Relaxed structures from a DFT study of a Si vacancy near the interface of SiO2 on relaxed Si0.25Ge0.75(001)

They can include metastable forms and reference structures, such as a clean host or a free molecule. Learned potentials proposed many of the starting structures, and made any amorphous part.

A periodic cell (Ge70H4O72Si65), relaxed in r2SCAN:
211
Lattice="11.2212 0 0 0 11.2212 0 0.0683 0.5976 30.4881" pbc="T T T"
O 10.659 5.514 0.121
O 11.202 0.354 0.348
O 3.594 11.119 0.448
Ge 6.691 1.154 0.479
Ge 1.716 7.426 0.504
O 5.394 9.29 0.455
Si 4.835 4.815 0.713
Si 6.72 6.38 0.747
Si 1.017 1.532 0.839
Si 10.144 10.407 0.817
Si 9.69 4.488 0.929
Si 5.916 8.379 1.722
Si 2.802 0.392 1.831
Ge 5.713 2.931 1.929
Ge 2.953 5.816 1.889
Ge 8.383 0.196 2.025
Ge 0.145 8.666 1.968
Ge 11.087 3.039 2.172
Ge 8.36 5.764 2.344
Ge 4.221 1.611 3.348
Ge 4.342 7.269 3.307
Ge 7.091 9.831 3.332
Ge 1.623 10.042 3.336
Ge 1.505 4.42 3.37
Ge 9.91 7.291 3.442
Ge 9.736 1.591 3.554
Ge 7.059 4.195 3.601
Ge 5.637 0.098 4.717
Ge 0.077 0.141 4.782
Si 2.882 3.016 4.789
Ge 0.078 5.805 4.811
Ge 5.618 5.751 4.815
Si 2.959 8.636 4.771
Si 8.522 8.628 4.848
Si 8.476 2.951 5.023
Ge 7.038 1.503 6.235
Ge 1.483 1.607 6.167
Si 4.23 4.373 6.215
Si 9.907 4.394 6.237
Ge 1.521 7.24 6.166
Ge 7.111 7.179 6.173
Si 4.279 9.984 6.189
Si 9.899 9.988 6.213
Ge 2.897 0.172 7.586
Ge 0.081 2.999 7.609
Ge 5.641 2.976 7.615
Ge 2.873 5.786 7.606
Ge 8.509 5.781 7.619
Ge 0.075 8.609 7.612
Ge 5.684 8.605 7.579
Ge 8.51 11.36 7.626
Ge 9.894 1.591 9.039
Ge 7.112 4.36 9.05
Ge 4.276 7.209 9.024
Ge 7.1 9.966 9.047
Ge 4.25 1.589 9.071
Ge 1.492 4.372 9.055
Ge 9.881 7.205 9.062
Ge 1.507 9.989 9.053
Si 8.544 2.993 10.445
Ge 5.659 5.776 10.446
Si 2.913 8.599 10.446
Si 8.48 8.603 10.449
Si 2.898 3.015 10.465
Ge 0.053 5.752 10.463
Ge 0.078 11.398 10.471
Ge 5.685 11.383 10.465
Ge 7.127 1.634 11.829
Si 4.266 4.386 11.844
Ge 1.516 7.166 11.818
Ge 7.079 7.213 11.85
Si 4.289 9.963 11.833
Si 9.862 9.974 11.792
Ge 1.518 1.623 11.874
Si 9.902 4.343 11.865
Ge 11.241 8.554 13.14
Ge 5.726 3.082 13.235
Ge 8.463 5.725 13.2
Ge 2.96 11.393 13.228
Ge 8.529 11.405 13.212
Ge 0.141 3.056 13.34
Ge 2.906 5.755 13.291
Ge 5.604 8.568 13.308
Ge 1.45 9.948 14.495
Ge 4.39 1.639 14.647
Ge 9.888 7.095 14.585
Ge 7.159 9.964 14.628
Ge 9.907 1.592 14.68
Ge 6.986 4.553 14.771
Ge 4.236 7.125 14.817
Ge 1.622 4.368 14.89
Si 8.546 8.535 15.947
Si 8.516 3.146 15.983
Si 2.703 8.571 16.016
Ge 0.123 11.337 16.017
Ge 5.728 11.368 16.091
Ge 0.083 5.836 16.184
Si 3.076 2.861 16.255
Ge 5.494 5.75 16.438
Si 7.468 1.453 17.137
Si 10.325 9.503 17.14
Ge 3.745 10.378 17.146
Si 2.05 0.895 17.192
Si 0.836 7.838 17.344
Si 7.031 7.409 17.378
Ge 9.969 4.244 17.549
H 10.947 3.16 18.022
Si 4.384 3.64 18.245
O 8.502 0.94 18.273
O 7.859 6.42 18.361
O 6.458 8.6 18.396
H 3.989 10.09 18.619
O 9.86 9.911 18.679
O 1.791 0.851 18.842
O 3.288 4.685 18.9
O 4.05 2.169 18.994
O 0.921 7.681 18.999
O 5.847 3.829 19.062
Si 8.826 5.5 19.237
Si 9.003 11.069 19.396
O 0.824 5.181 19.715
Si 2.776 1.665 19.845
Si 6.612 9.201 19.888
O 9.873 6.51 19.97
O 7.623 10.464 19.977
Si 2.208 4.468 20.087
Si 0.258 6.655 20.061
O 1.896 2.922 20.359
O 7.925 4.723 20.351
O 9.936 0.588 20.497
Si 6.364 4.297 20.542
O 5.16 9.679 20.454
O 7.175 8.085 20.929
O 5.41 5.517 21.013
O 3.322 0.886 21.143
O 3.795 7.528 21.164
O 2.811 5.092 21.443
O 0.67 7.06 21.558
Si 4.075 6.044 21.735
Si 4.353 8.957 21.671
O 6.312 3.226 21.777
Si 10.618 11.41 21.925
O 1.006 11.467 22.035
O 3.097 9.786 22.222
O 10.181 9.874 22.165
Si 2.587 11.317 22.344
Si 6.945 8.07 22.536
O 5.472 8.701 22.838
O 7.076 6.549 23.02
O 10.037 1.153 23.067
Si 0.361 6.728 23.103
O 4.177 6.084 23.347
O 8.037 8.943 23.322
Si 6.393 2.981 23.388
O 10.93 5.268 23.378
Si 9.632 9.082 23.455
O 10.407 7.698 23.598
O 7.715 2.127 23.729
O 3.014 0.61 23.817
O 5.155 2.069 23.865
O 1.722 6.924 23.948
Si 9.211 1.876 24.244
O 6.381 4.37 24.242
Si 7.076 5.824 24.462
Si 3.099 6.325 24.538
O 9.902 3.265 24.61
Si 10.064 4.849 24.691
Si 4.09 1.32 24.809
O 9.93 9.848 24.804
O 8.623 5.571 24.86
O 2.833 4.926 25.285
O 6.345 6.833 25.526
O 9.259 0.98 25.598
O 3.75 7.374 25.576
O 3.297 2.404 25.7
O 4.8 11.526 25.874
O 10.94 5.21 25.997
Si 10.096 10.878 25.991
O 0.469 11.149 26.156
Si 3.308 3.854 26.385
Si 5.135 7.54 26.397
O 5.204 9.118 26.801
O 4.752 4.222 27.014
Si 4.476 10.544 27.141
O 2.849 10.45 27.206
O 9.538 10.192 27.348
Si 1.407 11.118 27.479
O 2.312 3.863 27.638
Si 10.777 5.105 27.592
O 5.102 6.716 27.792
O 1.501 1.413 27.987
O 9.281 5.586 27.993
O 11.042 3.58 28.121
Si 5.306 5.16 28.208
O 0.631 6.125 28.265
Si 1.284 2.933 28.443
O 6.861 4.737 28.361
O 0.641 10.223 28.592
O 4.964 11.1 28.615
Si 10.311 9.733 28.69
O 10.364 8.147 28.947
Si 8.12 5.42 29.098
Si 0.23 7.073 29.526
O 4.567 4.964 29.638
H 7.457 2.317 29.735
O 7.578 6.822 29.758
O 9.546 10.433 29.926
O 1.595 2.98 30.023
Si 5.094 11.313 30.249
O 8.715 4.468 30.289
H 2.786 9.042 30.45

A periodic cell (Ge70H4O72Si65), relaxed in r2SCAN:
211
Lattice="11.2212 0 0 0 11.2212 0 0.0683 0.5976 30.4881" pbc="T T T"
H 2.691 8.465 0.004
O 10.641 5.507 0.178
O 11.162 0.371 0.338
O 3.566 11.128 0.421
Ge 6.655 1.158 0.488
O 5.35 9.292 0.507
Ge 1.699 7.447 0.563
Si 4.805 4.835 0.714
Si 0.989 1.543 0.818
Si 6.68 6.399 0.759
Si 10.096 10.427 0.798
Si 9.625 4.484 0.925
Si 2.77 0.394 1.812
Si 5.877 8.377 1.766
Ge 5.665 2.938 1.929
Ge 2.926 5.817 1.918
Ge 8.344 0.198 2.034
Ge 0.09 8.688 1.978
Ge 11.039 3.033 2.158
Ge 8.313 5.764 2.352
Ge 4.173 1.616 3.35
Ge 4.305 7.266 3.343
Ge 1.578 10.058 3.339
Ge 1.45 4.418 3.372
Ge 9.861 7.297 3.45
Ge 7.054 9.838 3.355
Ge 9.7 1.592 3.559
Ge 7.008 4.2 3.609
Ge 5.59 0.104 4.727
Ge 0.035 0.147 4.798
Si 2.825 3.017 4.798
Ge 5.576 5.748 4.846
Ge 0.029 5.809 4.817
Si 2.908 8.643 4.781
Si 8.477 8.628 4.87
Si 8.432 2.954 5.024
Ge 6.995 1.507 6.241
Ge 1.433 1.611 6.188
Si 4.174 4.373 6.234
Si 9.855 4.398 6.245
Ge 1.47 7.245 6.175
Ge 7.064 7.182 6.2
Si 4.228 9.99 6.2
Si 9.855 9.991 6.231
Ge 2.845 0.17 7.606
Ge 0.024 3.005 7.626
Ge 5.584 2.964 7.622
Ge 2.823 5.801 7.626
Ge 8.46 5.777 7.639
Ge 0.028 8.608 7.627
Ge 5.629 8.612 7.598
Ge 8.459 11.363 7.642
Ge 7.038 4.354 9.05
Ge 4.208 1.573 9.093
Ge 9.833 1.599 9.062
Ge 1.445 4.375 9.063
Ge 4.217 7.234 9.061
Ge 9.835 7.203 9.077
Ge 1.453 9.99 9.073
Ge 7.048 9.969 9.067
Si 2.854 3.012 10.467
Si 8.447 2.986 10.456
Ge 5.598 5.775 10.454
Ge 11.231 5.75 10.476
Si 2.857 8.631 10.504
Si 8.429 8.6 10.459
Ge 0.024 11.397 10.484
Ge 5.631 11.364 10.512
Si 9.816 4.344 11.834
Ge 1.463 7.17 11.849
Ge 7.014 7.21 11.848
Si 9.801 9.978 11.803
Ge 1.481 1.626 11.87
Ge 7.055 1.619 11.882
Si 4.208 4.383 11.857
Si 4.233 9.984 11.937
Ge 8.425 5.752 13.185
Ge 11.189 8.573 13.155
Ge 8.463 11.367 13.246
Ge 2.929 0.274 13.331
Ge 11.233 3.006 13.258
Ge 5.649 3.093 13.276
Ge 2.835 5.728 13.32
Ge 5.558 8.508 13.365
Ge 1.432 9.953 14.498
Ge 9.806 7.139 14.595
Ge 9.873 1.569 14.672
Ge 7.033 4.508 14.744
Ge 7.048 9.951 14.667
Ge 1.373 4.381 14.787
Ge 4.302 1.826 14.858
Ge 4.186 7.019 14.91
Si 8.475 3.034 15.953
Si 8.457 8.528 15.991
Si 2.683 8.568 16.025
Ge 0.064 11.297 16.016
Ge 5.715 11.407 16.101
Ge 11.185 5.865 16.18
Si 2.586 2.995 16.367
Ge 5.599 5.596 16.498
Ge 3.729 10.397 17.125
Si 1.968 0.858 17.227
Si 10.272 9.49 17.163
Si 7.247 1.609 17.303
Si 0.825 7.848 17.335
Ge 9.882 4.208 17.513
Si 7.054 7.347 17.51
O 2.762 4.043 17.694
H 10.902 3.14 17.942
O 8.411 1.034 18.339
Si 5.577 2.99 18.275
O 7.882 6.411 18.544
O 6.478 8.573 18.478
H 3.94 10.112 18.611
O 9.865 10.004 18.677
O 4.335 2.02 18.781
O 1.917 0.938 18.894
O 1.072 7.671 18.98
Si 2.386 4.426 19.237
O 0.927 5.094 19.294
Si 8.949 5.497 19.319
Si 9.007 11.171 19.391
O 6.147 3.619 19.633
Si 3.048 1.723 19.756
Si 0.469 6.51 19.933
O 10.08 6.499 19.92
Si 6.678 9.228 19.949
O 3.409 5.435 19.97
O 7.7 10.472 20.037
O 2.376 3.123 20.18
O 9.987 0.678 20.47
O 5.251 9.784 20.503
O 8.203 4.835 20.613
Si 6.662 4.441 20.912
O 7.211 8.103 21
O 3.471 0.986 21.118
O 5.693 5.714 21.066
O 3.889 7.65 21.134
Si 4.135 6.073 21.268
O 0.988 6.601 21.458
Si 4.425 9.055 21.697
Si 10.679 11.562 21.904
O 1.081 11.645 21.999
O 6.54 3.483 22.193
O 3.133 9.879 22.178
O 10.273 10.036 22.219
Si 2.663 11.427 22.289
Si 6.984 8.106 22.606
O 3.714 5.635 22.787
O 5.52 8.778 22.887
O 10.05 1.348 22.994
Si 0.453 6.579 22.985
O 10.472 7.628 23.129
O 7.059 6.604 23.18
O 8.146 8.962 23.318
O 11.014 5.161 23.421
Si 9.756 9.037 23.361
O 3.116 0.681 23.764
Si 6.479 3.114 23.76
O 1.724 6.875 23.944
O 5.206 2.201 24.095
O 7.774 2.224 24.079
Si 3.143 6.14 24.24
Si 9.316 1.873 24.33
O 6.409 4.499 24.617
Si 7.211 5.915 24.634
O 10.046 3.206 24.843
Si 10.187 4.803 24.768
O 10.158 9.52 24.825
Si 4.097 1.331 24.876
O 8.767 5.572 24.852
O 4.092 7.185 25.045
O 2.959 4.85 25.191
O 9.376 0.741 25.477
O 6.608 6.971 25.721
O 3.187 2.317 25.765
Si 10.2 10.66 25.937
O 4.785 11.493 25.905
O 11.028 5.266 26.06
O 0.542 11.017 26.146
Si 5.142 7.487 26.256
Si 3.26 3.801 26.376
O 5.047 9.04 26.732
O 4.688 4.042 27.099
Si 4.455 10.502 27.164
O 9.573 10.067 27.307
O 2.842 10.475 27.314
Si 1.386 11.116 27.522
O 2.182 3.902 27.559
Si 10.766 5.164 27.644
O 4.846 6.603 27.582
O 1.371 1.437 27.953
O 9.257 5.664 27.983
O 10.963 3.633 28.188
Si 5.223 5.133 28.163
O 6.812 4.843 28.288
O 0.622 6.163 28.338
Si 1.208 2.959 28.427
O 0.614 10.233 28.641
O 5.011 11.021 28.627
Si 10.29 9.723 28.713
Si 8.068 5.495 29.065
O 10.335 8.156 29.056
O 4.545 5.016 29.629
Si 0.217 7.089 29.61
H 7.423 2.331 29.748
O 7.514 6.881 29.75
O 9.492 10.482 29.892
O 1.584 2.978 29.997
O 8.648 4.526 30.253
Si 5.078 11.297 30.259

A periodic cell (Ge70H4O72Si65, charge -2), relaxed in r2SCAN:
211
Lattice="11.2212 0 0 0 11.2212 0 0.0683 0.5976 30.4881" pbc="T T T"
O 10.6 5.55 0.086
O 11.181 0.298 0.351
O 5.407 9.29 0.434
O 3.604 11.118 0.424
Ge 6.714 1.154 0.489
Ge 1.712 7.413 0.507
Si 4.837 4.823 0.707
Si 6.715 6.389 0.742
Si 1.01 1.476 0.798
Si 10.124 10.363 0.847
Si 9.656 4.486 0.881
Si 5.914 8.377 1.715
Si 2.804 0.366 1.817
Ge 5.712 2.924 1.915
Ge 2.955 5.801 1.888
Ge 8.382 0.177 2.044
Ge 0.142 8.634 1.982
Ge 11.087 3.027 2.093
Ge 8.351 5.74 2.329
Ge 4.227 1.58 3.329
Ge 1.501 4.381 3.34
Ge 4.358 7.247 3.301
Ge 7.091 9.802 3.333
Ge 1.64 10.011 3.328
Ge 9.915 7.244 3.44
Ge 9.768 1.579 3.528
Ge 7.064 4.165 3.591
Ge 5.641 11.286 4.709
Ge 0.095 0.113 4.766
Si 2.882 2.977 4.764
Ge 5.631 5.715 4.811
Ge 0.088 5.759 4.801
Si 2.972 8.599 4.766
Si 8.528 8.585 4.838
Si 8.492 2.917 5.003
Ge 7.059 1.458 6.215
Ge 1.506 1.562 6.158
Si 4.236 4.322 6.192
Si 9.921 4.35 6.228
Ge 7.133 7.131 6.171
Ge 1.54 7.189 6.153
Si 4.296 9.94 6.183
Si 9.919 9.943 6.19
Ge 5.646 2.916 7.592
Ge 0.1 2.952 7.593
Ge 2.894 5.732 7.595
Ge 8.537 5.734 7.622
Ge 0.095 8.559 7.595
Ge 5.7 8.551 7.57
Ge 2.917 11.342 7.582
Ge 8.527 11.302 7.604
Ge 9.914 1.532 9.008
Ge 1.524 4.305 9.042
Ge 7.104 4.309 9.014
Ge 4.299 7.15 9.019
Ge 1.536 9.924 9.043
Ge 7.139 9.889 9.034
Ge 4.285 1.512 9.075
Ge 9.932 7.148 9.068
Si 8.533 2.929 10.378
Ge 5.677 5.717 10.443
Si 8.514 8.527 10.449
Ge 0.101 11.333 10.44
Si 2.933 2.954 10.453
Ge 0.129 5.698 10.472
Si 2.938 8.528 10.453
Ge 5.713 11.267 10.467
Ge 1.551 1.542 11.837
Ge 7.156 1.546 11.779
Si 4.264 4.344 11.847
Si 9.893 4.282 11.768
Si 9.91 9.906 11.778
Ge 1.633 7.068 11.886
Ge 7.098 7.148 11.853
Si 4.352 9.81 11.875
Ge 5.776 3.03 13.146
Ge 0.071 8.469 13.123
Ge 0.082 2.971 13.204
Ge 8.467 5.614 13.159
Ge 3.007 11.298 13.187
Ge 8.572 11.347 13.175
Ge 5.618 8.356 13.445
Ge 3.135 5.784 13.482
Ge 9.861 7.047 14.543
Ge 1.575 9.792 14.485
Ge 7.144 9.937 14.543
Ge 4.397 1.616 14.555
Ge 9.919 1.565 14.628
Ge 1.487 4.349 14.669
Ge 6.899 4.554 14.726
Ge 4.734 6.84 15.687
Si 8.42 3.038 15.869
Si 8.542 8.536 15.889
Ge 0.176 11.27 15.909
Si 2.871 2.873 15.972
Ge 5.797 11.376 15.989
Ge 0.062 5.81 16.132
Si 2.85 8.468 16.137
Si 2.073 0.89 17.088
Ge 4.179 4.613 17.14
Si 10.335 9.505 17.1
Ge 3.811 10.425 17.087
Si 6.843 7.558 17.245
Si 7.2 1.638 17.284
Si 0.87 7.832 17.303
Ge 9.8 4.269 17.416
H 10.74 3.264 18.1
O 7.436 6.323 18.173
O 8.331 1.009 18.348
Si 5.506 2.902 18.373
O 6.487 8.722 18.393
O 3.011 5.14 18.517
O 9.875 10.043 18.605
H 4.039 10.242 18.585
O 1.846 0.918 18.75
O 4.25 1.95 18.861
Si 8.661 5.651 19.019
O 0.968 7.691 18.965
Si 8.987 11.159 19.36
O 9.751 6.767 19.553
Si 2.878 1.746 19.683
O 6.197 3.303 19.794
Si 2.167 4.69 19.789
O 0.632 5.221 19.775
Si 0.106 6.742 19.944
Si 6.652 9.235 19.907
O 2.103 3.105 20.02
O 7.741 10.41 20.09
O 8.018 5.044 20.403
O 9.952 0.669 20.473
O 5.224 9.776 20.492
Si 6.624 4.384 20.884
O 7.085 8.014 20.912
O 5.434 5.472 20.998
O 3.266 1.049 21.092
O 2.79 5.262 21.181
O 3.892 7.601 21.208
O 0.367 7.231 21.471
Si 4.089 6.058 21.647
Si 4.406 9.051 21.69
Si 10.594 11.535 21.919
O 0.989 11.569 22.088
O 3.136 9.909 22.179
O 10.143 10.014 22.214
O 6.817 3.586 22.278
Si 2.592 11.437 22.287
Si 6.912 8.003 22.52
O 5.512 8.773 22.877
O 9.977 1.295 23.049
Si 0.387 6.939 23.046
O 6.919 6.492 23.086
O 8.126 8.733 23.248
O 4.169 5.93 23.269
O 10.937 5.507 23.379
Si 9.632 9.19 23.487
O 1.847 7.021 23.73
O 3.085 0.73 23.751
Si 6.553 3.104 23.787
O 10.679 8.021 23.799
O 5.183 2.277 23.967
O 7.701 2.049 24.213
Si 9.306 1.987 24.338
O 9.823 3.489 24.448
Si 3.136 6.362 24.436
Si 7.134 5.955 24.6
O 6.54 4.447 24.718
Si 10.091 5.04 24.669
Si 4.084 1.444 24.805
O 9.535 10.088 24.797
O 8.723 5.878 24.872
O 2.759 5.061 25.311
O 3.835 7.443 25.419
O 3.211 2.502 25.649
O 6.44 7.022 25.618
O 9.698 1.231 25.722
O 4.764 11.647 25.893
O 10.975 5.229 26.003
Si 10.142 10.924 25.997
O 0.542 10.81 26.064
Si 3.22 3.937 26.367
Si 5.128 7.638 26.375
O 5.187 9.209 26.788
O 4.659 4.272 27.021
Si 4.492 10.638 27.152
O 2.879 10.502 27.272
O 9.554 10.3 27.372
Si 1.39 11.071 27.429
O 2.207 3.874 27.601
Si 10.754 5.137 27.591
O 1.291 1.425 27.729
O 4.993 6.778 27.745
O 9.253 5.641 27.947
O 10.959 3.611 28.141
Si 5.248 5.231 28.178
O 6.816 4.834 28.284
O 0.623 6.134 28.268
Si 1.187 2.898 28.362
O 0.645 10.267 28.622
O 5.018 11.17 28.613
Si 10.314 9.769 28.698
O 10.381 8.173 28.882
Si 8.086 5.473 29.05
Si 0.219 7.097 29.517
O 4.551 5.014 29.62
H 7.479 2.293 29.731
O 7.558 6.866 29.735
O 1.589 2.816 29.915
O 9.523 10.396 29.95
O 8.676 4.495 30.222
Si 5.122 11.331 30.259
H 2.772 9.033 30.437

A periodic cell (Ge70H4O72Si65, charge -4), relaxed in r2SCAN:
211
Lattice="11.2212 0 0 0 11.2212 0 0.0683 0.5976 30.4881" pbc="T T T"
O 10.567 5.559 0.04
O 11.176 0.314 0.308
O 5.396 9.29 0.407
O 3.586 11.113 0.401
Ge 6.695 1.162 0.487
Ge 1.694 7.416 0.494
Si 4.845 4.841 0.713
Si 6.707 6.394 0.708
Si 1.007 1.477 0.797
Si 10.125 10.381 0.841
Si 9.652 4.49 0.868
Si 5.914 8.373 1.686
Si 2.795 0.363 1.806
Ge 5.698 2.943 1.895
Ge 2.96 5.81 1.856
Ge 8.382 0.193 2.018
Ge 0.123 8.649 1.955
Ge 11.086 3.041 2.076
Ge 8.338 5.748 2.302
Ge 4.215 1.595 3.305
Ge 1.498 4.404 3.316
Ge 4.347 7.268 3.263
Ge 7.083 9.814 3.297
Ge 1.618 10.019 3.311
Ge 9.895 7.261 3.414
Ge 9.754 1.601 3.508
Ge 7.044 4.184 3.57
Ge 0.069 0.128 4.731
Si 2.866 2.994 4.737
Si 2.952 8.612 4.734
Ge 5.628 11.298 4.676
Ge 5.602 5.738 4.765
Ge 0.075 5.776 4.771
Si 8.507 8.601 4.81
Si 8.476 2.935 4.976
Ge 1.484 1.577 6.124
Ge 7.101 7.147 6.135
Ge 1.523 7.21 6.126
Si 4.277 9.954 6.15
Ge 7.042 1.473 6.187
Si 4.217 4.349 6.153
Si 9.906 4.366 6.2
Si 9.897 9.959 6.159
Ge 5.677 8.568 7.541
Ge 2.9 11.364 7.545
Ge 5.629 2.946 7.551
Ge 0.08 2.967 7.566
Ge 2.873 5.748 7.568
Ge 8.514 5.755 7.579
Ge 0.072 8.579 7.564
Ge 8.507 11.317 7.582
Ge 9.894 1.55 8.991
Ge 4.261 1.552 9.028
Ge 1.496 4.325 9.018
Ge 7.094 4.323 8.982
Ge 4.274 7.171 8.995
Ge 9.892 7.17 9.023
Ge 7.111 9.91 9.014
Ge 1.513 9.95 9.006
Si 8.513 2.945 10.369
Si 2.916 2.975 10.43
Ge 0.076 5.723 10.42
Ge 5.665 5.727 10.405
Si 8.487 8.541 10.428
Si 2.902 8.562 10.414
Ge 5.68 11.315 10.417
Ge 0.081 11.351 10.424
Ge 1.53 1.566 11.826
Ge 7.128 1.563 11.768
Si 9.87 4.305 11.756
Si 4.231 4.382 11.816
Ge 1.583 7.07 11.815
Ge 7.059 7.175 11.828
Si 4.346 9.854 11.806
Si 9.882 9.924 11.767
Ge 5.746 3.064 13.13
Ge 8.431 5.634 13.146
Ge 0.057 8.479 13.1
Ge 0.081 3.009 13.207
Ge 2.992 11.303 13.164
Ge 8.526 11.339 13.18
Ge 3.182 5.943 13.399
Ge 5.46 8.298 13.366
Ge 4.382 1.627 14.538
Ge 9.837 7.064 14.532
Ge 1.59 9.765 14.489
Ge 7.065 9.87 14.485
Ge 9.92 1.558 14.606
Ge 1.542 4.425 14.607
Ge 6.895 4.55 14.75
Ge 4.839 6.75 15.805
Si 8.43 3.014 15.864
Si 8.493 8.529 15.892
Ge 0.18 11.263 15.888
Si 2.885 2.92 15.959
Ge 5.782 11.357 15.957
Ge 0.073 5.829 16.099
Si 2.876 8.43 16.167
Si 2.069 0.927 17.059
Si 10.311 9.5 17.076
Ge 3.786 10.435 17.078
Ge 4.231 4.597 17.21
Si 7.192 1.61 17.27
Si 6.831 7.538 17.328
Si 0.867 7.847 17.292
Ge 9.818 4.276 17.394
H 10.773 3.281 18.08
O 8.331 0.987 18.345
O 7.486 6.347 18.279
Si 5.514 2.857 18.393
O 6.548 8.757 18.459
O 3.041 5.058 18.608
O 9.856 10.016 18.603
H 4.034 10.278 18.583
O 1.82 0.963 18.728
O 4.257 1.923 18.923
O 0.979 7.666 18.96
Si 8.709 5.626 19.059
Si 8.998 11.152 19.354
O 9.787 6.733 19.636
Si 2.867 1.714 19.7
O 6.237 3.245 19.815
Si 2.19 4.64 19.872
O 0.666 5.2 19.856
Si 0.15 6.729 19.968
Si 6.692 9.26 19.964
O 2.116 3.06 20.153
O 7.769 10.445 20.162
O 8.065 4.989 20.441
O 9.998 0.658 20.452
O 5.257 9.781 20.563
Si 6.663 4.335 20.891
O 5.468 5.422 21.022
O 7.134 8.038 20.973
O 3.239 0.942 21.08
O 3.956 7.57 21.231
O 2.818 5.237 21.259
O 0.431 7.261 21.486
Si 4.136 6.026 21.675
Si 4.438 9.023 21.734
Si 10.589 11.502 21.907
O 0.979 11.482 22.139
O 3.15 9.848 22.243
O 10.081 9.996 22.193
O 6.847 3.549 22.3
Si 2.588 11.374 22.306
Si 6.937 7.987 22.571
O 5.534 8.75 22.935
O 9.973 1.279 23.026
O 6.934 6.463 23.105
Si 0.428 6.965 23.056
O 4.219 5.925 23.304
O 10.96 5.541 23.387
O 8.144 8.681 23.351
Si 9.645 9.19 23.505
O 1.886 7.026 23.748
O 3.091 0.716 23.752
Si 6.574 3.078 23.804
O 10.736 8.06 23.816
O 5.194 2.264 23.978
O 7.71 2.011 24.242
Si 9.321 1.985 24.314
O 9.806 3.501 24.354
Si 3.165 6.351 24.451
Si 7.152 5.932 24.619
O 6.576 4.418 24.74
Si 10.104 5.036 24.653
Si 4.09 1.428 24.806
O 9.569 10.136 24.784
O 8.745 5.88 24.886
O 2.765 5.041 25.301
O 3.849 7.423 25.451
O 6.455 6.997 25.636
O 9.761 1.272 25.708
O 3.222 2.487 25.655
O 4.775 11.626 25.885
O 10.983 5.154 25.996
Si 10.179 10.957 25.992
O 0.576 10.822 26.058
Si 3.227 3.926 26.367
Si 5.148 7.621 26.398
O 5.214 9.197 26.79
O 4.662 4.274 27.017
Si 4.508 10.623 27.153
O 2.895 10.474 27.261
O 9.576 10.341 27.361
Si 1.415 11.064 27.433
O 2.208 3.871 27.595
Si 10.754 5.104 27.588
O 1.334 1.418 27.735
O 5.009 6.769 27.767
O 9.246 5.597 27.917
O 10.971 3.584 28.152
Si 5.249 5.215 28.197
O 0.611 6.125 28.242
O 6.815 4.81 28.279
Si 1.207 2.889 28.374
O 0.657 10.264 28.614
O 5.021 11.175 28.599
Si 10.322 9.776 28.689
O 10.379 8.176 28.818
Si 8.088 5.454 29.041
Si 0.211 7.104 29.489
O 4.541 4.992 29.624
H 7.439 2.288 29.709
O 7.575 6.858 29.699
O 1.616 2.819 29.92
O 9.53 10.394 29.938
O 8.678 4.478 30.209
Si 5.116 11.34 30.256
H 2.746 9.028 30.391
